Computed values

ZrAgSb (Pnma)
functional: DFT (LDA)
remark: doubtful: it includes the strain energy of another functional's geometry
energy of formation: -0.34 eV per atom

TiGe (#65)
functional: DFT (LDA)
energy of formation: -0.56 eV per atom

Lu2Pt3PdGa2 (#156)
functional: MACE-MPA-0 (machine-learned potential)
energy of formation: -1.06 eV per atom

La4PTe2Se (#10)
functional: BEEF-vdW
remark: doubtful: it includes the strain energy of another functional's geometry
energy of formation: -1.73 eV per atom

YRu2AsP (#107)
functional: DFT-PBEsol
energy of formation: -0.93 eV per atom

Ag4TeF2 (#139)
functional: r²SCAN+D3(BJ)
energy of formation: -0.47 eV per atom

Nb4MnRu (#59)
functional: DFT-PBEsol
energy of formation: -0.13 eV per atom

Ir7Sn (#225)
functional: vdW-DF-cx
remark: doubtful: it includes the strain energy of another functional's geometry
energy of formation: 0.02 eV per atom

columbite-type SnO2
functional: MS-B86bl
energy of formation: -1.53 eV per atom
lab value: SnO2 (P42/mnm): formation enthalpy -577.6 kJ/mol (298 K)

LiRu3C (#221)
functional: RPA@PBEsol
remark: doubtful: it includes the strain energy of another functional's geometry
energy of formation: 0.35 eV per atom

Pb3Nb2ZrO9 (P-3m1)
functional: hybrid DFT (HSE06)
energy of formation: -2.12 eV per atom

PdAuCu3In (#156)
functional: DFT-PBEsol
energy of formation: -0.11 eV per atom